{"compound": "YPd3AuB", "space_group": "P6/mmm", "system": "Lu substituting for Y (18-fold site), 1 in 6", "method": "r2SCAN", "lattice parameter along the a axis [angstrom]": 5.449, "c-axis lattice parameter [angstrom]": 7.592, "⟨d⟩ from the doped site to its 18 NNs [angstrom]": 3.102, "change in cell volume per atom [%]": -0.244}
{"compound": "NbSiSb", "space_group": "P4/nmm", "system": "substitutional bismuth on the antimony site (BiSb), 1 out of 8", "method": "r2SCAN", "lattice parameter along the a axis [angstrom]": 3.665, "c-axis lattice parameter [angstrom]": 8.240, "⟨d⟩ from the doped site to its 9 NNs [angstrom]": 3.070, "change in cell volume per atom [%]": 0.861}
{"compound": "Ca2AgIn8", "space_group": "P4/mmm", "method": "r2SCAN", "lattice parameter along the a axis [angstrom]": 4.808, "c-axis lattice parameter [angstrom]": 12.02}
{"compound": "HfSn3S7Te", "space_group": "P3m1", "system": "In substituting for Hf, 1 in 4", "method": "r²SCAN+D3(BJ)", "lattice parameter along the a axis [angstrom]": 3.703, "c-axis lattice parameter [angstrom]": 23.98, "⟨d⟩ from the doped site to its 6 NNs [angstrom]": 2.622, "change in cell volume per atom [%]": -0.924}
{"compound": "ZrSn3S4Se4", "space_group": "C2/m", "system": "Sb substituting for S (next to 3 Sn), 1 in 8", "method": "r2SCAN", "lattice parameter along the a axis [angstrom]": 13.08, "unit cell dimension b [angstrom]": 7.658, "c-axis lattice parameter [angstrom]": 7.951, "⟨d⟩ from the doped site to its 3 NNs [angstrom]": 2.555, "change in cell volume per atom [%]": 6.963}
{"compound": "ordered Mg0.2Hg0.2Zn0.6Te", "space_group": "Cm", "method": "r2SCAN", "lattice parameter along the a axis [angstrom]": 7.678, "unit cell dimension b [angstrom]": 4.433, "c-axis lattice parameter [angstrom]": 18.36}
{"compound": "Cs2NaTlF6", "space_group": "Fm-3m", "system": "substitutional oxygen on the fluorine site (OF), 4.17% O substitution", "method": "r2SCAN", "lattice parameter along the a axis [angstrom]": 9.003, "⟨d⟩ from the doped site to its 2 NNs [angstrom]": 2.285, "change in cell volume per atom [%]": 0.359}
{"compound": "Cs2LiPO4", "space_group": "Cmc21", "system": "Pt substituting for Li, 1 in 4", "method": "HSE06", "lattice parameter along the a axis [angstrom]": 5.926, "unit cell dimension b [angstrom]": 12.31, "c-axis lattice parameter [angstrom]": 8.462, "⟨d⟩ from the doped site to its 4 NNs [angstrom]": 2.492, "change in cell volume per atom [%]": 6.375}
{"compound": "PtTe2", "space_group": "P-3m1", "system": "Ag substituting for Pt, 1 in 9", "method": "r2SCAN", "lattice parameter along the a axis [angstrom]": 4.068, "c-axis lattice parameter [angstrom]": 5.468, "⟨d⟩ from the doped site to its 6 NNs [angstrom]": 2.847, "change in cell volume per atom [%]": -0.090}
{"compound": "Ni5In", "space_group": "Cmmm", "method": "PBEsol", "lattice parameter along the a axis [angstrom]": 3.637, "unit cell dimension b [angstrom]": 10.74, "c-axis lattice parameter [angstrom]": 3.611, "theoretical density [g/cm^3]": 9.615, "mean nearest-neighbour (NN) spacing [angstrom]": 2.467, "minimum distance between any two atoms [angstrom]": 2.417}
{"compound": "FeNbF6", "space_group": "Fm-3m", "method": "r2SCAN", "lattice parameter along the a axis [angstrom]": 7.995}
{"compound": "TiVO4", "space_group": "Pmc21", "system": "substitutional bismuth on the vanadium site (Bi_{V}), 1 out of 4", "method": "HSE06", "lattice parameter along the a axis [angstrom]": 3.748, "unit cell dimension b [angstrom]": 8.464, "c-axis lattice parameter [angstrom]": 6.263, "⟨d⟩ from the doped site to its 5 NNs [angstrom]": 2.230, "change in cell volume per atom [%]": 4.131}
{"compound": "YRhInGa4", "space_group": "P4/mmm", "system": "substitutional copper on the gallium site (CuGa), 1 out of 16", "method": "r2SCAN", "lattice parameter along the a axis [angstrom]": 4.390, "c-axis lattice parameter [angstrom]": 6.826, "⟨d⟩ from the doped site to its 3 NNs [angstrom]": 2.648, "change in cell volume per atom [%]": -0.412}
{"compound": "CaIn5O8", "space_group": "F-43m", "system": "substitutional lead on the indium site (PbIn) (4-fold site), 1 out of 20", "method": "r2SCAN", "lattice parameter along the a axis [angstrom]": 9.304, "⟨d⟩ from the doped site to its 4 NNs [angstrom]": 2.383, "change in cell volume per atom [%]": 0.890}
{"compound": "ordered NbWS3.5Se0.5", "space_group": "P1", "method": "r²SCAN+D3(BJ)", "lattice parameter along the a axis [angstrom]": 3.271, "unit cell dimension b [angstrom]": 5.673, "c-axis lattice parameter [angstrom]": 12.74}
{"compound": "Si4C3Ge", "space_group": "Pmm2", "system": "substitutional phosphorus on the carbon site (PC) (site 2 of 2), 1 out of 12", "method": "r2SCAN", "lattice parameter along the a axis [angstrom]": 3.186, "unit cell dimension b [angstrom]": 6.872, "c-axis lattice parameter [angstrom]": 4.665, "⟨d⟩ from the doped site to its 4 NNs [angstrom]": 2.240, "change in cell volume per atom [%]": 3.400}
{"compound": "MnAuZn6", "space_group": "P4/mmm", "system": "Ni substituting for Au, 1 in 4", "method": "r2SCAN", "lattice parameter along the a axis [angstrom]": 3.947, "c-axis lattice parameter [angstrom]": 7.230, "⟨d⟩ from the doped site to its 12 NNs [angstrom]": 2.648, "change in cell volume per atom [%]": -1.889}
{"compound": "thortveitite-type indium disilicate", "system": "substitutional gallium on the indium site (GaIn), 1 out of 8", "method": "r2SCAN", "lattice parameter along the a axis [angstrom]": 6.602, "unit cell dimension b [angstrom]": 8.554, "c-axis lattice parameter [angstrom]": 4.697, "⟨d⟩ from the doped site to its 6 NNs [angstrom]": 2.019, "change in cell volume per atom [%]": -1.964}
{"compound": "ordered Hf0.25Zr0.5Ti0.25N", "space_group": "P4mm", "system": "substitutional niobium on the zirconium site (NbZr) (site 1 of 2), 1 out of 8", "method": "r2SCAN", "lattice parameter along the a axis [angstrom]": 3.177, "c-axis lattice parameter [angstrom]": 8.962, "⟨d⟩ from the doped site to its 6 NNs [angstrom]": 2.252, "change in cell volume per atom [%]": -0.766}
{"compound": "SnSb2Te4", "space_group": "R-3m", "system": "substitutional tantalum on the tin site (TaSn), 1 out of 4", "method": "r²SCAN+rVV10", "lattice parameter along the a axis [angstrom]": 4.334, "c-axis lattice parameter [angstrom]": 41.52, "⟨d⟩ from the doped site to its 6 NNs [angstrom]": 2.875, "change in cell volume per atom [%]": -1.285}
{"compound": "Mo2ReSnS8", "space_group": "Imm2", "method": "r²SCAN+rVV10", "lattice parameter along the a axis [angstrom]": 3.224, "unit cell dimension b [angstrom]": 24.47, "c-axis lattice parameter [angstrom]": 5.815}
{"compound": "UAuCu4", "space_group": "F-43m", "system": "substitutional zinc on the copper site (ZnCu), 25% Zn substitution", "method": "PBEsol", "remark": "not the ground state", "lattice parameter along the a axis [angstrom]": 7.107, "⟨d⟩ from the doped site to its 6 NNs [angstrom]": 2.506, "change in cell volume per atom [%]": 3.772}
{"compound": "InGaTe2", "space_group": "P-3m1", "method": "HSE06+D3", "lattice parameter along the a axis [angstrom]": 4.191, "c-axis lattice parameter [angstrom]": 17.70, "theoretical density [g/cm^3]": 5.425, "mean nearest-neighbour (NN) spacing [angstrom]": 2.688, "average interlayer spacing [angstrom]": 8.851}
{"compound": "L12 PtCu3", "system": "substitutional yttrium on the platinum site (YPt), 1 out of 8", "method": "r2SCAN", "lattice parameter along the a axis [angstrom]": 3.718, "⟨d⟩ from the doped site to its 12 NNs [angstrom]": 2.716, "change in cell volume per atom [%]": 2.882}
{"compound": "Cu2Al5", "space_group": "I4/mmm", "method": "r2SCAN", "lattice parameter along the a axis [angstrom]": 2.790, "c-axis lattice parameter [angstrom]": 26.03, "theoretical density [g/cm^3]": 4.296, "mean nearest-neighbour (NN) spacing [angstrom]": 2.646, "minimum distance between any two atoms [angstrom]": 2.536}
{"compound": "Ti6TaCo5", "space_group": "Immm", "method": "PBEsol", "lattice parameter along the a axis [angstrom]": 4.202, "unit cell dimension b [angstrom]": 6.029, "c-axis lattice parameter [angstrom]": 12.60}
{"compound": "chalcostibite copper antimony disulfide", "system": "substitutional platinum on the antimony site (PtSb), 1 out of 8", "method": "r2SCAN", "lattice parameter along the a axis [angstrom]": 6.108, "unit cell dimension b [angstrom]": 3.739, "c-axis lattice parameter [angstrom]": 14.21, "⟨d⟩ from the doped site to its 3 NNs [angstrom]": 2.415, "change in cell volume per atom [%]": -3.352}
{"compound": "ordered Mg0.5Hg0.5S", "space_group": "Cm", "method": "HSE06", "lattice parameter along the a axis [angstrom]": 4.113, "unit cell dimension b [angstrom]": 7.045, "c-axis lattice parameter [angstrom]": 7.101}
{"compound": "Sn5Ge8Si", "space_group": "Cm", "system": "substitutional antimony on the tin site (SbSn) (site 2 of 5), 1 out of 15", "method": "r2SCAN", "lattice parameter along the a axis [angstrom]": 7.356, "unit cell dimension b [angstrom]": 4.238, "c-axis lattice parameter [angstrom]": 24.43, "⟨d⟩ from the doped site to its 4 NNs [angstrom]": 2.657, "change in cell volume per atom [%]": 0.601}
{"compound": "ordered SrMg0.5Zn0.5", "space_group": "Fm-3m", "method": "r2SCAN", "lattice parameter along the a axis [angstrom]": 8.088, "theoretical density [g/cm^3]": 3.326, "mean nearest-neighbour (NN) spacing [angstrom]": 3.502, "minimum distance between any two atoms [angstrom]": 3.502}
{"compound": "ZnSn2", "space_group": "I4/mcm", "system": "substitutional gallium on the zinc site (GaZn), 1 out of 8", "method": "r2SCAN", "lattice parameter along the a axis [angstrom]": 7.459, "c-axis lattice parameter [angstrom]": 5.041, "⟨d⟩ from the doped site to its 2 NNs [angstrom]": 2.511, "change in cell volume per atom [%]": 0.906}
{"compound": "YSc3Zn8", "space_group": "P3m1", "method": "r2SCAN", "lattice parameter along the a axis [angstrom]": 5.282, "c-axis lattice parameter [angstrom]": 8.504}